First-principles data

formula & space group & system & method & remark & result \\
\hline
ZnO & - & ($\mathrm{In_{Zn}}$–$\mathrm{V_{Zn}}$) defect complex, charge +1, spin 1, about Cs symmetry, nucleus: O with 3 Zn at 2.00 to 2.02 Å, with the most spin, mean of 2 alike & PBEsol on HSE06 geometries & - & isotropic ¹⁷O hyperfine coupling a -8.62 MHz; axial ¹⁷O hyperfine coupling b (A∥ = a + 2b) -28.2 MHz; quadrupole coupling eQVzz/h of ¹⁷O -2.89 MHz; net spin on the atom (in its Voronoi cell) 0.424 electrons \\
α-quartz SiO2 & P3221 & Mg on Si's site next to a vacancy of O, charge +1, spin 1/2, about C1 symmetry, nucleus: O with 1 Si at 1.57 Å and 1 Mg at 1.80 Å, 2.82 Å from the atom with the most spin & PBEsol on HSE06 geometries & HSE06, which gave the structure, may spread the hole too far & isotropic ¹⁷O hyperfine coupling a -11.4 MHz; axial ¹⁷O hyperfine coupling b (A∥ = a + 2b) -21.2 MHz; quadrupole coupling eQVzz/h of ¹⁷O -1.91 MHz; net spin on the atom (in its Voronoi cell) 0.145 electrons \\
theta-Al$_{2}$O$_{3}$ & - & ($\mathrm{V_{Al}}$–$\mathrm{V_{O}}$) defect complex, charge +1, spin 1, on the Al site with 4 O at a mean 1.77 Å and the O site with 3 Al at a mean 1.83 Å, about C1 symmetry, nucleus: O with 3 Al at 1.79 to 1.93 Å, 3.07 Å from the atom with the most spin & r2SCAN on HSE06 geometries & in a test radical the isotropic part was over 25% off the all-electron value & isotropic ¹⁷O hyperfine coupling a -35.9 MHz; axial ¹⁷O hyperfine coupling b (A∥ = a + 2b) -38.4 MHz \\
MgO & Fm-3m & vacancy of Mg next to a vacancy of O, charge -1, spin 1/2, about C4v symmetry, nucleus: O with 6 Mg at 2.09 to 2.12 Å, 3.59 Å from the atom with the most spin, mean of 4 alike & HSE06 & - & isotropic ¹⁷O hyperfine coupling a -1.11 MHz; axial ¹⁷O hyperfine coupling b (A∥ = a + 2b) -0.12 MHz; quadrupole coupling eQVzz/h of ¹⁷O 0.03 MHz; net spin on the atom (in its Voronoi cell) 0.000 electrons \\
rutile SnO$_{2}$ & P4$_{2}$/mnm, tetragonal & $\mathrm{N_{O}}$ defect, charge 0, spin 1/2, about C2v symmetry, nucleus: O with 3 Sn at 2.05 to 2.08 Å, 3.21 Å from the atom with the most spin, mean of 2 alike & DD-PBE0 on HSE06 geometries & - & isotropic ¹⁷O hyperfine coupling a 2.18 MHz; axial ¹⁷O hyperfine coupling b (A∥ = a + 2b) 0.26 MHz; quadrupole coupling eQVzz/h of ¹⁷O 6.45 MHz; net spin on the atom (in its Voronoi cell) -0.003 electrons \\
monoclinic HfO2 & P21/c & Si on Hf's site next to a vacancy of O, charge +1, spin 1/2, on the O site with 3 Hf at a mean 2.08 Å, about C1 symmetry, nucleus: O with 3 Hf at 2.04 to 2.11 Å, 3.53 Å from the atom with the most spin & DD-PBE0 on HSE06 geometries & this charge is never the stable one & isotropic ¹⁷O hyperfine coupling a -13.6 MHz; axial ¹⁷O hyperfine coupling b (A∥ = a + 2b) -3.96 MHz; quadrupole coupling eQVzz/h of ¹⁷O 0.72 MHz; net spin on the atom (in its Voronoi cell) 0.056 electrons \\
bixbyite In2O3 & Ia-3 & Ca on In's site, charge 0, spin 1/2, on the In site with 6 O at a mean 2.18 Å, about C1 symmetry, nucleus: O with 2 In at 2.16 to 2.23 Å and 1 Ca at 2.42 Å, with the most spin & r2SCAN on HSE06 geometries & a lower, rearranged state exists; in a test radical the isotropic part was over 25% off the all-electron value & isotropic ¹⁷O hyperfine coupling a -75.6 MHz; axial ¹⁷O hyperfine coupling b (A∥ = a + 2b) -97.6 MHz \\
orthorhombic Si$_{2}$N$_{2}$O & Cmc2$_{1}$, orthorhombic & $\mathrm{Al_{Si}}$ defect, charge +1, spin 1, about C1 symmetry, nucleus: O with 2 Si at 1.61 to 1.64 Å, 2.71 Å from the atom with the most spin & HSE06 & - & isotropic ¹⁷O hyperfine coupling a -1.83 MHz; axial ¹⁷O hyperfine coupling b (A∥ = a + 2b) -2.95 MHz; quadrupole coupling eQVzz/h of ¹⁷O -5.36 MHz; field-gradient asymmetry η 0.21; net spin on the atom (in its Voronoi cell) 0.030 electrons; net s spin on the atom (in its PAW sphere) 0.001 electrons \\
beta-Ga$_{2}$O$_{3}$ & - & $\mathrm{Cr_{Ga}}$ defect, charge +2, spin 1/2, on the Ga site with 4 O at a mean 1.84 Å, about Cs symmetry, nucleus: O with 1 Cr at 1.69 Å and 1 Ga at 2.14 Å, 1.69 Å from the atom with the most spin & HSE06 & - & isotropic ¹⁷O hyperfine coupling a 1.67 MHz; axial ¹⁷O hyperfine coupling b (A∥ = a + 2b) -8.80 MHz; net spin on the atom (in its Voronoi cell) -0.014 electrons; net s spin on the atom (in its PAW sphere) -0.001 electrons; net p spin on the atom (in its PAW sphere) -0.020 electrons \\
monoclinic ZrO$_{2}$ & - & $\mathrm{La_{Zr}}$ defect, charge +1, spin 1, about C1 symmetry, nucleus: O with 2 Zr at 2.05 to 2.24 Å, 1 O at 2.29 Å and 1 La at 2.36 Å, with the most spin, mean of 2 alike & DD-PBE0 on HSE06 geometries & a lower, rearranged state exists & isotropic ¹⁷O hyperfine coupling a -27.8 MHz; axial ¹⁷O hyperfine coupling b (A∥ = a + 2b) -39.4 MHz; quadrupole coupling eQVzz/h of ¹⁷O -8.35 MHz; net spin on the atom (in its Voronoi cell) 0.492 electrons \\
anatase TiO$_{2}$ & I4$_{1}$/amd, tetragonal & $\mathrm{Al_{Ti}}$ defect, charge +1, spin 1, about Cs symmetry, nucleus: O with 1 Al at 1.98 Å and 2 Ti at 2.10 to 2.28 Å, with the most spin, mean of 2 alike & HSE06 & a lower, rearranged state exists & isotropic ¹⁷O hyperfine coupling a -24.8 MHz; axial ¹⁷O hyperfine coupling b (A∥ = a + 2b) -64.7 MHz; quadrupole coupling eQVzz/h of ¹⁷O -14.1 MHz; field-gradient asymmetry η 0.22; net spin on the atom (in its Voronoi cell) 0.878 electrons; net s spin on the atom (in its PAW sphere) 0.013 electrons \\
monoclinic HfZrO$_{4}$ & Pc, monoclinic & ($\mathrm{F_{O}}$–$\mathrm{V_{O}}$) defect complex, polar orthorhombic phase, Hf and Zr in alternate (001) planes, charge 0, spin 1/2, on the O site with 2 Hf and 1 Zr at a mean 2.11 Å and the O site with 2 Hf and 2 Zr at a mean 2.19 Å, about C1 symmetry, nucleus: O with 2 Hf at 2.03 to 2.17 Å and 1 Zr at 2.09 Å, 3.58 Å from the atom with the most spin & PBEsol on HSE06 geometries & - & isotropic ¹⁷O hyperfine coupling a -14.5 MHz; axial ¹⁷O hyperfine coupling b (A∥ = a + 2b) -3.16 MHz; quadrupole coupling eQVzz/h of ¹⁷O 1.51 MHz; net spin on the atom (in its Voronoi cell) 0.049 electrons \\
α-quartz GeO$_{2}$ & - & ($\mathrm{V_{O}}$–$\mathrm{V_{O}}$) defect complex, charge +1, spin 1/2, about C1 symmetry, nucleus: O with 2 Ge at 1.73 to 1.78 Å, 1.78 Å from the atom with the most spin, the higher in isotropic coupling's size of 2 such & DD-PBE0 on HSE06 geometries & this charge is never the stable one & isotropic ¹⁷O hyperfine coupling a -71.8 MHz; axial ¹⁷O hyperfine coupling b (A∥ = a + 2b) -8.37 MHz; quadrupole coupling eQVzz/h of ¹⁷O -7.60 MHz; net spin on the atom (in its Voronoi cell) 0.051 electrons \\
hafnon (HfSiO$_{4}$) & - & $\mathrm{B_{Si}}$ defect, charge 0, spin 1/2, about Cs symmetry, nucleus: O with 1 B at 1.45 Å and 2 Hf at 2.14 to 2.22 Å, 2.5 Å from the atom with the most spin, mean of 2 alike & DD-PBE0 on HSE06 geometries & - & isotropic ¹⁷O hyperfine coupling a -4.07 MHz; axial ¹⁷O hyperfine coupling b (A∥ = a + 2b) -7.26 MHz; quadrupole coupling eQVzz/h of ¹⁷O -4.06 MHz; net spin on the atom (in its Voronoi cell) 0.039 electrons \\